First-principles data

In<sub>3</sub>Ga<sub>2</sub>AlN<sub>6</sub> [P3m1] by DFT (PBEsol) => lowest zone-center optical phonon frequency (negative if imaginary) 51.25 1/cm
ordered In<sub>0.5</sub>Ga<sub>0.5</sub>S [P-6m2], in the unit cell of InGaSe<sub>2</sub> by PET-OMat-S+D3(BJ) (machine-learned potential) => lowest zone-center optical phonon frequency (negative if imaginary) 13.89 1/cm
MoIn<sub>2</sub>B<sub>2</sub> [Imm2] by PET-MAD-S 1.6 (machine-learned potential) => lowest zone-center optical phonon frequency (negative if imaginary) 78.50 1/cm
InGa<sub>2</sub>B<sub>2</sub>N<sub>5</sub> [I-4m2] by PET-MAD-S 1.6 (machine-learned potential) => lowest zone-center optical phonon frequency (negative if imaginary) 92.37 1/cm
NaNO2 [Imm2], +1.6% uniaxial strain along [010], other dimensions held by CHGNet 0.3.0 (machine-learned potential) (remark: doubtful: it relaxed to a cell whose proportions differ from the given one's by over 8%) => lowest zone-center optical phonon frequency (negative if imaginary) 67.36 1/cm
ordered Hg<sub>0.125</sub>Mg<sub>0.875</sub>S<sub>0.75</sub>Se<sub>0.25</sub> [Cm] by SevenNet-l3i5+D3(BJ) (machine-learned potential) => lowest zone-center optical phonon frequency (negative if imaginary) 26.64 1/cm
CrLi₆O₈Si [Pm] by PET-OMAD-S (machine-learned potential) => lowest zone-center optical phonon frequency (negative if imaginary) 145.5 1/cm
ordered ZnSe<sub>0.5</sub>Te<sub>0.5</sub> [R3m] by CHGNet 0.3.0 (machine-learned potential) => lowest zone-center optical phonon frequency (negative if imaginary) 36.86 1/cm
Co<sub>3</sub>Ag [P-6m2] by EAM (force field) => lowest zone-center optical phonon frequency (negative if imaginary) 70.25 1/cm
ordered Rb<sub>0.5</sub>Li<sub>0.5</sub>TaO<sub>3</sub> [R3m] by MACE-MPA-0 (machine-learned potential) => lowest zone-center optical phonon frequency (negative if imaginary) 67.52 1/cm
Li3LaBi2 [P-3m1] by RPBE => lowest zone-center optical phonon frequency (negative if imaginary) 58.39 1/cm
Ag2S [Cmcm] by RPBE => lowest zone-center optical phonon frequency (negative if imaginary) 33.91 1/cm
vacancy-ordered double perovskite cesium tin(IV) iodide by PBE+D3(BJ) => lowest zone-center optical phonon frequency (negative if imaginary) 11.66 1/cm
LiInCl<sub>4</sub> [R-3m], P = 4 GPa by DFT (PBEsol) => lowest zone-center optical phonon frequency (negative if imaginary) -68.49 1/cm
WC-type molybdenum mononitride [P-6m2] by DFT (PBE) => lowest zone-center optical phonon frequency (negative if imaginary) 475.8 1/cm
FeB-type titanium monosilicide, +3% strain applied along the [001] axis by r2SCAN meta-GGA => lowest zone-center optical phonon frequency (negative if imaginary) 164.8 1/cm
LuAg2 [I4/mmm] by PET-OMAD-S (machine-learned potential) => lowest zone-center optical phonon frequency (negative if imaginary) 117.2 1/cm
HfGeO<sub>4</sub> (hafnium germanate) [P2/c] by SevenNet-l3i5+D3(BJ) (machine-learned potential) => lowest zone-center optical phonon frequency (negative if imaginary) 96.68 1/cm
wurtzite-derived beta-copper gallium oxide, (100) in-plane biaxial strain of -0.5% by PET-OMat-S (machine-learned potential) => lowest zone-center optical phonon frequency (negative if imaginary) 61.94 1/cm
ordered In<sub>0.25</sub>Al<sub>0.75</sub> [P-6m2] by DFT (PBEsol) => lowest zone-center optical phonon frequency (negative if imaginary) 39.04 1/cm
Cu<sub>2</sub>GaBSi<sub>2</sub> [P-6m2] by PET-OMAD-S (machine-learned potential) => lowest zone-center optical phonon frequency (negative if imaginary) -241.8 1/cm
rhombohedral double perovskite Ba<sub>2</sub>BiTaO<sub>6</sub>, (0001) in-plane biaxial strain of -1.6% by DFT (PBEsol) => lowest zone-center optical phonon frequency (negative if imaginary) -58.54 1/cm
HfZr3O8 [Pm] by MACE-MPA-0+D3(BJ) (machine-learned potential) => lowest zone-center optical phonon frequency (negative if imaginary) 90.38 1/cm
LiGePO<sub>5</sub> [Pnma] by CHGNet 0.3.0 (machine-learned potential) => lowest zone-center optical phonon frequency (negative if imaginary) 59.79 1/cm
fluorite-type cobalt disilicide, +1% uniaxial deformation along [111], cell otherwise fixed by DFT (PBEsol) => lowest zone-center optical phonon frequency (negative if imaginary) 331.4 1/cm
CO<sub>2</sub> (carbon dioxide) [P3<sub>2</sub>21] by PET-OMat-S (machine-learned potential) => lowest zone-center optical phonon frequency (negative if imaginary) 195.0 1/cm
NaCaAsO<sub>4</sub> [Pnma], +4.5% biaxial strain parallel to (001), zero out-of-plane strain by PET-OMat-S (machine-learned potential) => lowest zone-center optical phonon frequency (negative if imaginary) 74.07 1/cm
GeZrO<sub>3</sub> [Amm2] by DFT (PBE) => lowest zone-center optical phonon frequency (negative if imaginary) -220.0 1/cm
HfTaCSi [R3m] by PET-OMat-S (machine-learned potential) => lowest zone-center optical phonon frequency (negative if imaginary) 112.7 1/cm
1T-TiSe2 [P-3m1], +2% biaxial strain in the (0001) plane by PBE+D3(BJ) => lowest zone-center optical phonon frequency (negative if imaginary) 139.6 1/cm
WMo<sub>2</sub> [Fmmm], (001) in-plane biaxial strain of -1.5% by DFT (PBE) => lowest zone-center optical phonon frequency (negative if imaginary) 125.8 1/cm
wurtzite Si<sub>0.5</sub>Ge<sub>0.5</sub> [P6<sub>3</sub>mc], -2.25% uniaxial deformation along [1-100], cell otherwise fixed by DFT-LDA => lowest zone-center optical phonon frequency (negative if imaginary) 70.18 1/cm